MoS2Te2Ti (space group P-6m2, hexagonal) was studied in rev-vdW-DF2, where its formation energy equals -0.78 eV/atom.
Hg4STe3 (space group P-43m) (+1.5% biaxial strain in the (001) plane) was studied in r2SCAN meta-GGA, where its density equals 7.577 g/cm³, its avg. NN distance r_NN equals 2.714 Å, its smallest first-neighbour distance of sulfur equals 2.636 Å, its longest center-to-vertex distance in the S coordination polyhedron equals 2.636 Å and its lattice strain perpendicular to the (001) planes equals -2.208 %.
Within HSE06 hybrid DFT, Ni4Ta3 (space group I4/mmm, tetragonal) is found to have a volume per atom of 13.6 Å3/atom.
Within PET-OMat-S (machine-learned potential), Al2PdSr (space group P21/m, monoclinic) is found to have a G_Hill of 30.24 GPa, a VRH Young's modulus of 76.76 GPa, an ω_max(Γ) of the simulation cell of 300.2 cm⁻¹, a VRH Poisson's ratio of 0.269, an isotropic aggregate V_P of 4.572 km s⁻¹ and a polycrystalline shear wave velocity of 2.569 km s⁻¹.
Within r2SCAN meta-GGA, Ag7Cu2 (space group P-31m, trigonal) (under 3 GPa pressure) is found to have a volume per atom of 15.7 Å3/atom.
CaCuRbS2 (space group Cmme, orthorhombic) was studied in r2SCAN meta-GGA, where its lowest zone-center optical phonon frequency (negative if imaginary) equals -35.39 cm⁻¹.
Within SCAN, Ge2Hg2STe3 (space group P4/mmm, tetragonal) (cell parameters taken from Ge2Sn2STe3) is found to have a DOS within ~0.2 eV of E_F of 0.257 states/eV per atom.
Within SevenNet-0 (machine-learned potential), MnCo3Pt2Ni2 (space group P-4m2) (at 8 GPa) is found to have a volume per atom of 11.7 Å3/atom.